Within DFT (r2SCAN), ThLu<sub>3</sub> (P6<sub>3</sub>/mmc) is found to have an incompressibility of 48 GPa.